First-principles data

Task: estimate the HSE06 hybrid DFT result for HfONH [Pnma].
Answer: calculated Eg (direct) 4.47 eV

Task: estimate the DFT (PBE) result for Y2Hf4O11 [Cm].
Answer: calculated Eg (direct) 4.51 eV

Q: What does HSE06 hybrid DFT give for NaBaVO4 [Cmcm]?
A: The calculated Eg (direct) is 5.44 eV.

Task: estimate the HSE06 hybrid DFT result for KAs2BrCl6 [Cmcm].
Answer: calculated Eg (direct) 3.68 eV